Simulation summary

When interstitial Cl in Sr7Nb6O21 (space group R-3) is calculated with r²SCAN (remark: with one O atom pushed out of its site, with the framework broken), the binding energy of a single interstitial Cl atom is -0.39 eV. When Ba₃Fe₂O₆ (space group R3̄c) is calculated with r²SCAN+U, the bulk modulus B_0 is 82 GPa.